Computed values

Task: estimate the HSE06 on r2SCAN geometries result for an In atom (neighbours O at 2.07, 2.16, 2.21 and 2.21 Å; nearest metal In at 3.08 Å; 1.99 Å from the defect) with the most spin in its sphere at an O vacancy (charge +1; the missing O was bonded to 3 In and 1 Ga; nearest metals In at 2.0 Å, In at 2.1 Å, In at 2.4 Å, Ga at 2.4 Å and Ga at 2.9 Å) in InGaZnO4 in the amorphous state (remark: a learned potential made the glass; this form is never the stable one in HSE06).
Answer: atomic s spin population ρ_s in the PAW sphere 0.163 electrons, l = 1 projected spin population in the atom's PAW augmentation sphere 0.093 electrons and net spin of d character in the atom's projector augmented-wave sphere 0.007 electrons